When Be2Hg2ZnTe5 [I-4m2, #119] is calculated with DFT-r2SCAN, the enthalpy of formation is -0.33 eV per atom.

When MoMnTe4 [P-3m1] is calculated with r2SCAN+rVV10, the enthalpy of formation is -0.23 eV per atom.

When Ni2Pt2Al5Si3 [Fmm2, #42] is calculated with rMS-RPBEl (remark: doubtful: it includes the strain energy of another functional's geometry), the enthalpy of formation is -0.62 eV per atom.

When Ti6In6P2N [C2/m, #12] is calculated with DFT-PBEsol, the enthalpy of formation is -0.70 eV per atom.